Simulation summary

compound, case, functional, remark, Ta 4f chemical shift relative to the same atom in the absence of the defect [eV]
TaN(001)/amorphous Al2O3/TaN(001) with an excess of 4.8 O atoms nm⁻², "Ta atom (bonded to 1 O at 2.08 Å, 5 N at 2.13 to 2.36 Å and 1 F at 2.18 Å; bonded to the added F; in the electrode's outer plane) at interstitial F (2.0 Å into the amorphous Al2O3 from the electrode's outer plane) in a stack", LAK ΔSCF on r2SCAN geometries, "atoms' shifts narrowly missed their lab check; one small model of the interface; the stack has a lower, rebuilt form", 0.09